DFT results

At the transition-state theory on optB88-vdW//r2SCAN+rVV10 level, the reaction O-H* + BuCCH → O-(BuCCH·H)* (BuCCH = 1-hexyne) on methylated a-SiO2 (SiOCH model) with 2.8 Si-CH3 and 1.4 OH per nm² (1.45 nm² supercell, gas pressure 10 Pa) (remark: r2SCAN+rVV10 missed its lab check on sticking probabilities; one patch of a glass that a learned potential made; the slab may have a lower form) shows a log10 of net reaction events per site per second at 150 °C, disregarding competing reactions of -11.9, a log10 of net reaction events per site per second at 250 °C, disregarding competing reactions of -9.8, a log10 of net reaction events per site per second at 350 °C, disregarding competing reactions of -8.4 and a log10 of net reaction events per site per second at 450 °C, disregarding competing reactions of -7.4.

According to r2SCAN ΔSCF, an O atom (neighbours Ga at 1.87 Å (which has 4 O), Ga at 1.87 Å (5 O), Ga at 1.99 Å (4 O); 2.54 Å from the defect) at interstitial H (charge -1; as H on metal; nearest metals Ga at 1.6 Å, In at 2.5 Å, Ga at 3.0 Å, Ga at 3.2 Å and Ga at 3.5 Å) in amorphous indium gallium oxide with an atomic In:Ga ratio of 1:5 (remark: not checked against measurements; a learned potential made the glass; usually not the lowest form at this charge; without the cell's charged background, about 0.2 eV higher per unit of positive charge) has an EB(O 1s) − ⟨EB(O 1s, defect-free film)⟩ of -0.52 eV.

At the ωB97M-V//ωB97X-D3(BJ) level, the reaction BOF⁺(g) → BF⁺(g) + O(g) (remark: not checked against measurements) shows a ΔE of dissociation at 0 K of 5.53 eV.

At the DFT-r2SCAN level, an O atom (bonded to 3 In and 2 Zn at 2.04 to 2.56 Å) in amorphous In-Ga-Zn oxide (In:Ga:Zn = 5:1:3) (defect-free, quenched sample 2) (remark: such values missed their lab check; a learned potential made the glass) shows a C_Q(¹⁷O) of 0.89 MHz and an EFG asymmetry parameter η of 0.83.

At the DFT-HSE06 level, the V_As–H_i complex in GaAs (energetically preferred configuration in each charge state) shows an algebraically smallest eigenvalue of Pij, the elastic dipole tensor, in the +2 charge state with EF at the valence-band edge (positive if the crystal expands) of 4.8 eV, an intermediate principal value of the elastic dipole tensor (positive = expansive) for charge state +2, Fermi level at the VBM of 6.3 eV and a largest eigenvalue of the defect force-dipole tensor at charge +2, with the Fermi level at the valence band edge (positive when the defect expands the lattice) of 6.3 eV.

According to DFT-r2SCAN, vanadium at the C position in 4H-SiC (4H phase, k site of the C sublattice, net charge +3, off-center relaxation of V to a vacancy–interstitial-type geometry) has an interatomic distance from V to each of its 3 nearest C among the neighbours of V and of its original site of 2.01 Å, a V–C stretching force constant for the 3 nearest C atoms among the neighbors of V and of its initial site of 9.9 eV/Å², an interatomic distance from V to each of its 3 nearest Si among the neighbours of V and of its original site of 2.27 Å, a V–Si stretching force constant for the 3 nearest Si atoms among the neighbors of V and of its initial site of 13.5 eV/Å², a V–Si distance (4th nearest Si among the neighbors of V and of its original site) of 3.44 Å and a k_stretch(V–Si) for the 4th closest Si to V among those adjacent to it or to its initial site of -1.5 eV/Å².

At the ωB97M-V/SMD//B3LYP-D4 with 12 explicit outer waters level, the complexation equilibrium [Zn(C6H4O2)(H2O)4](aq) + C6H4O2²⁻(aq) ⇌ [Zn(C6H4O2)2(H2O)]²⁻(aq) + 3 H2O (ligand, in any protonation state: catecholate) (remark: this method missed its lab check; the method's mean absolute error on like measurements is 1.8 log units) shows a log stability constant (log₁₀ K) at 25 °C of 9.9 and a ΔG°_rxn(25 °C) of -56.6 kJ mol⁻¹.

At the ωB97M-V//ωB97X-D3(BJ) level, gaseous Al(C5Me5)Me2 (name: dimethyl(pentamethylcyclopentadienyl)aluminium) (remark: not checked against measurements) shows a first vertical ionization energy of 7.30 eV and an adiabatic IE of 6.96 eV.

At the ωB97M-V//ωB97X-D3(BJ) level, the gas-phase dissociative electron attachment e⁻ + TaCl4(NEtMe) → TaCl4⁻ + NEtMe (remark: not checked against measurements; a ground state's spin is unsure) shows a 0 K thermochemical threshold energy of 1.24 eV.

At the HSE06 on r2SCAN geometries level, a Zn atom (bonded to 4 O; 3.62 Å from the defect) at an O vacancy (charge +2; the missing O was bonded to 1 Ga and 2 Zn; nearest metals Zn at 2.4 Å, Zn at 2.5 Å, Ga at 3.0 Å, Zn at 3.6 Å and Zn at 3.6 Å) in amorphous multicomponent oxide with In, Ga and Zn cations in a mole ratio of 1:1:2 (remark: such values missed their lab check; a learned potential made the glass) shows a ⁶⁷Zn NQCC (C_Q) of 14.2 MHz.

At the DFT-PBEsol level, Si_i in cubic diamond (C) (charge state 0, 2 unpaired spins) (remark: from a small supercell, whose images affect the defect strongly) shows a dNN(Si–C) of 1.68 Å, a Si–C stretching force constant for the nearest C atom of 27.9 eV/Å², a separation of silicon from its 2nd nearest neighbouring carbon atom of 1.72 Å, a Si–C stretching force constant for the 2nd nearest C atom of 26.9 eV/Å², a silicon–carbon separation for the 3rd to 4th closest neighbouring carbon atoms of 1.72 Å and a Si–C stretching force constant for the 3rd to 4th nearest C atoms of 28.6 eV/Å².

According to transition-state theory on rev-vdW-DF2//r2SCAN+rVV10, the reaction [C4H7O]* + MoOCl4 → Cl* + [C4H7O]MoOCl3* at a full inhibitor layer of butanal (bound by butanal → C4H7O* + ½ H2; 4.0 per nm²) on clean W(110) (1.48 nm² supercell, gas pressure 10 Pa) (remark: not checked against measurements; from a constrained structure, not a true saddle; the adsorbed precursor is ionized, so this holds only at about one per cell; the product can fall back, so it assumes a further step that takes 1 s; the top may be a constrained point on the way into the layer; with estimated vibrations) has a log10 of net reaction events per site per second at 250 °C, disregarding competing reactions of -1.9, a log10 of net reaction events per site per second at 400 °C, disregarding competing reactions of -4.7 and a log10 of net reaction events per site per second at 550 °C, disregarding competing reactions of -6.4.

At the ωB97X-D3(BJ) level, gaseous SiMeI3⁻ (doublet, anion of: triiodo(methyl)silane) shows a charge on the Si atom from Hirshfeld population analysis (HPA) of 0.10 e, a total Hirshfeld charge of the methyl group of -0.18 e, an algebraically smallest Hirshfeld charge of an individual iodine atom of -0.34 e, a highest q_Hirshfeld among the I atoms of -0.24 e, a net Hirshfeld spin population at the Si site of 0.39 and a net Hirshfeld spin population (α − β) on Me of 0.03.

At the RPBE//rev-vdW-DF2 level, the reaction Ta(NH2)Cp(CO)* → TaCp(CO)* + NH2* on N-terminated ε-TaN(10-11) (remark: this method puts whole depositions too far uphill) shows a ΔEr (each adsorbed species calculated separately) of -0.66 eV.

At the LC-ωPBE-D3(BJ)/SMD//B3LYP-D4 level, the aqueous cleavage of the Si-F bond of Si(SiH3)3-F (a cluster model of silicon after a halogen's etch) by water (helped by F⁻) (1 M etchant, 3 more waters treated explicitly, associative channel) (remark: this method missed its lab check; the change with temperature is unreliable) shows a log10 k (Eyring, per bond, k in s⁻¹, 80 °C, 1 M etchant) of 2.9.

At the r2SCAN+rVV10 level, one platinum atom on free-standing monolayer 1H-MoTe2 with one molybdenum vacancy (remark: not checked against measurements; the atom falls into the opening, which then holds it; a hop in from further out wasn't calculated; leaving the opening costs more) shows a cross-layer diffusion barrier starting at the landing site of 0.00 eV.

According to CCSD(T)//ωB97X-D3(BJ), the gas-phase abstraction SiCl(CH3)3 + H → SiCl(CH2)(CH3)2 + H2 has a ΔH of reaction at 298 K of -10.3 kJ mol⁻¹.

At the binary-encounter-Bethe (BEB) theory on Hartree-Fock orbitals with an ωB97M-V threshold level, gaseous GaH(OH)2 (name: hydridodihydroxogallium) (remark: not checked against measurements) shows a σ_ion (total, electron impact, 12 eV) of 0.0473 Å², a σ_ion (total, electron impact, 15 eV) of 0.505 Å², a σ_ion (total, electron impact, 20 eV) of 1.78 Å², a σ_ion (total, electron impact, 30 eV) of 3.80 Å², a σ_ion (total, electron impact, 50 eV) of 5.76 Å² and a σ_ion (total, electron impact, 70 eV) of 6.45 Å².

According to r2SCAN-D4//ωB97X-D3(BJ), the gas-phase dissociative ionization e⁻ + FeF(CO)2 → Fe(CO)2⁺ + F + 2 e⁻ (remark: not checked against measurements; a ground state's spin is unsure) has a 0 K thermochemical threshold energy of 11.90 eV.

According to optB88-vdW//rev-vdW-DF2, CH3C(ads) on TiN(100) with N/Ti termination (remark: the same calculation in rev-vdW-DF2 missed its lab check) has a formation energy with CH4(g) and H2(g) as reference states of 2.93 eV.

At the optB88-vdW//rev-vdW-DF2 level, the reaction Co(iPr-dad)* → Co* + iPr-dad* on Si-terminated CoSi2(111) (iPr-dad: 1,4-diisopropyl-1,4-diazabutadiene) (remark: the same calculation in rev-vdW-DF2 missed its lab check; the saddle has no imaginary mode on a rigid slab; the surface itself rearranges; a much lower path may exist; DFT didn't follow the whole path) shows an activation energy from the adsorbed reactant of 1.29 eV.

According to DFT-HSE06, B on Si's site next to C on N's site in β-Si3N4 (P63/m) (in its lowest form at each charge) (remark: not checked against measurements) has a P_min (q = 0), lowest principal value of the elastic dipole tensor Pij (P > 0 for expansion) of -25.0 eV, an intermediate principal elastic dipole component, charge 0 (sign convention: positive = expansive) of -3.0 eV and a largest principal value of the elastic dipole tensor in charge state 0 (positive for lattice expansion) of -1.7 eV.

At the DFT-PBEsol level, Sc-doped wurtzite AlN with Sc on 33.3% of cation sites ((0001) growth plane, +2% biaxial strain, one quasi-random Al32Sc16N48 simulation cell, free of domain walls) (remark: not checked against measurements) shows a substrate-clamped piezoelectric constant d33,f in the out-of-plane direction of 26.54 pm/V.

At the LAK on r2SCAN geometries level, an O atom (bonded to 1 Ga and 2 Zn; 2.94 Å from the defect) at interstitial H (charge +1; as a hydroxyl; nearest metals Zn at 2.4 Å, Zn at 2.4 Å, Zn at 2.5 Å, Ga at 2.6 Å and Ga at 2.7 Å) in amorphous gallium zinc oxide with an atomic Ga:Zn ratio of 1:1 (remark: such values missed their lab check; a learned potential made the glass; includes a lasting rearrangement of the glass) shows a C_Q(¹⁷O) of 4.85 MHz.